First-principles data

Crystal, Space group, Method, Longitudinal sound velocity [km/s], Shear-wave speed [km/s], θ_Debye [K]
Ba2NiWO6, No. 225, DFT-PBEsol, 5.56, 3.05, 432